Calculated properties

PBEsol predicts that monoclinic Sc$_2$Hf$_2$O$_7$ [C2/m, #12] has a static permittivity of 14.2.
PBEsol predicts that Mg2ScTaO6 [R3] (-0.75% biaxial strain in the (0001) plane) has a static permittivity of 18.4.
r2SCAN gives Sc2S3 [R-3c] (-0.8% biaxial strain in the (11-20) plane) a static permittivity of 20.1.
r2SCAN gives AuAlS2 [C2/c] (-1.5% biaxial strain in the (001) plane) a static permittivity of 11.2.
PBEsol gives Sr3CaS4 [Cmmm] a static permittivity of 11.9.
r2SCAN predicts that tetragonal PbTiO$_3$ (+1.5% [001]/[100] shear strain) (remark: doubtful: two programs disagree under PBEsol) has a static permittivity of 39.7. Experiment gives unstrained PbTiO3 (tetragonal perovskite, P4mm) a static permittivity of 200 (298 K).
r2SCAN predicts that cubic Cs$_2$NaGaBr$_6$ [Fm$\bar{3}$m, #225] (in the unit cell of Cs$_2$NaInBr$_6$) has a static permittivity of 10.6.
r2SCAN gives tetragonal CsK$_2$AsO$_4$ [I$\bar{4}$2m, #121] (at a pressure of 2.5 GPa) a static permittivity of 8.3.
PBEsol predicts that orthorhombic Na$_2$ZnCl$_4$ [Cmmm, #65] has a static permittivity of 6.9.
LDA gives YAsO3 [R3m] a static permittivity of 7.3.
PBEsol predicts that triclinic Li$_4$Si$_2$SeS$_5$ [P1, #1] has a static permittivity of 7.2.
r2SCAN gives tetragonal LiAlO$_2$ [I$\bar{4}$2d, #122] a static permittivity of 5.8.